DFT results

## triclinic intermetallic Rh2Pd13 [No. 2], (010) face, 11.6 Å film
HISS results
remark: doubtful: it includes the strain energy of another functional's geometry
surface energy γ: 1.60 J/m²

## orthorhombic intermetallic Ta3V2Mo3 [No. 71], (010) face, 6.7 Å film
DFT-PBEsol results
surface energy γ: 2.93 J/m²

## tetragonal BaNa2Se4Si [No. 121], (100) face, 3.7 Å film
PET-OMat-S+D3(BJ) (machine-learned potential) results
surface energy γ: 0.47 J/m²

## hexagonal intermetallic Mg3Y3Zn2Al [No. 189], (10-10) face, 6.6 Å film
DFT-r2SCAN results
surface energy γ: 1.31 J/m²

## Ru2Ir2CuAl3 [R-3m], (10-10) surface, 3.6 Å film
DFT-HSE06 results
remark: doubtful: it includes the strain energy of another functional's geometry
surface energy γ: 2.73 J/m²

## monoclinic intermetallic RhZn2Ga [No. 11], (010) face, 6.2 Å film
PET-OMAD-S (machine-learned potential) results
surface energy γ: 1.28 J/m²

## rhombohedral ruthenium thallium fluoride RuTlF6 [No. 166], (11-20) face, 11.6 Å film
SCAN+rVV10 results
remark: doubtful: it includes the strain energy of another functional's geometry
surface energy γ: 0.16 J/m²

## hexagonal ordered YAs0.5Sb0.5 [No. 194], (11-20) face, 6.2 Å film
DFT-PBEsol results
surface energy γ: 1.28 J/m²

## tetragonal intermetallic V2MoAu [No. 123], (110) face, 6.6 Å film
DFT-HSE06 results
remark: doubtful: it includes the strain energy of another functional's geometry
surface energy γ: 2.19 J/m²

## hexagonal strontium rhodium antimonide Sr6RhSb2 [No. 189], (10-10) face, 15.0 Å film
HSE03 results
remark: doubtful: it includes the strain energy of another functional's geometry
surface energy γ: 0.37 J/m²

## orthorhombic intermetallic Y3Cu2 [No. 65], (110) face, 12.7 Å film
mBEEF results
remark: doubtful: it includes the strain energy of another functional's geometry
surface energy γ: 1.20 J/m²

## tetragonal intermetallic Nb3W4Mo [No. 99], (110) face, 9.0 Å film
DFT-HSE06 results
remark: doubtful: it includes the strain energy of another functional's geometry
surface energy γ: 3.11 J/m²

## cubic titanium antimonide Ti3Sb [No. 221], (111) face, 9.5 Å film
DFT-PBEsol results
surface energy γ: 1.43 J/m²

## monoclinic intermetallic Sr2Pt2InSn3 [No. 8], (010) face, 8.9 Å film
DFT-r2SCAN results
surface energy γ: 0.88 J/m²

## tetragonal intermetallic MgTi4Rh5 [No. 123], (110) face, 6.6 Å film
DFT-r2SCAN results
surface energy γ: 1.74 J/m²

## monoclinic intermetallic Ta3Mo [No. 12], (100) face, 4.6 Å film
DFT-r2SCAN results
surface energy γ: 2.76 J/m²

## tetragonal intermetallic Sc5PdGa4 [No. 123], (110) face, 7.0 Å film
DFT-r2SCAN results
surface energy γ: 1.32 J/m²

## tetragonal intermetallic Zr5TaZn4 [No. 123], (110) face, 7.1 Å film
DFT-r2SCAN results
surface energy γ: 1.83 J/m²

## monoclinic scandium titanium arsenide Sc5TiAs6 [No. 12], (010) face, 17.0 Å film
DFT-HSE06 results
remark: doubtful: it includes the strain energy of another functional's geometry
surface energy γ: 1.39 J/m²

## orthorhombic intermetallic Au2Cu [No. 62], (100) face, 8.3 Å film
DFT-HSE06 results
remark: doubtful: it includes the strain energy of another functional's geometry
surface energy γ: 1.09 J/m²

## monoclinic intermetallic Pd3AgZn [No. 12], (001) face, 7.0 Å film
PET-MAD-S 1.6 (machine-learned potential) results
surface energy γ: 1.45 J/m²

## tetragonal cobalt germanide CoGe2 [No. 140], (101) face, 5.6 Å film
DFT-r2SCAN results
surface energy γ: 1.00 J/m²

## hexagonal magnesium copper arsenide MgCuAs [No. 186], (10-10) face, 17.7 Å film
DFT-r2SCAN results
surface energy γ: 1.16 J/m²

## monoclinic intermetallic Pt5Al [No. 12], (100) face, 5.7 Å film
PET-OMAD-S (machine-learned potential) results
surface energy γ: 1.71 J/m²

## tetragonal intermetallic MgYPd2 [No. 123], (110) face, 7.1 Å film
PET-OMat-S (machine-learned potential) results
surface energy γ: 0.94 J/m²

## rhombohedral intermetallic Fe2PtNi [No. 166], (11-20) face, 5.2 Å film
DFT-HSE06 results
remark: doubtful: it includes the strain energy of another functional's geometry
surface energy γ: 1.75 J/m²

## orthorhombic zirconium molybdenum silicide ZrMoSi [No. 62], (010) face, 5.2 Å film
r2SCAN+SOC results
surface energy γ: 2.66 J/m²

## V3Ru5 [Pbam], (100) surface, 7.8 Å film
vdW-DF-C09 results
remark: doubtful: it includes the strain energy of another functional's geometry
surface energy γ: 3.66 J/m²

## orthorhombic ordered La2S0.5Se2.5 [No. 71], (100) face, 6.5 Å film
PET-OMat-S (machine-learned potential) results
surface energy γ: 0.82 J/m²

## rhombohedral Ge3Se3SnTe [No. 160], (11-20) face, 8.1 Å film
DFT-r2SCAN results
surface energy γ: 0.23 J/m²

## CoAsS [Pmn21], (010) surface, 4.5 Å film
vdW-DF2 results
remark: doubtful: it includes the strain energy of another functional's geometry
surface energy γ: 1.26 J/m²

## orthorhombic scandium cobalt phosphide ScCoP [No. 62], (010) face, 3.7 Å film
HISS results
remark: doubtful: it includes the strain energy of another functional's geometry
surface energy γ: 1.97 J/m²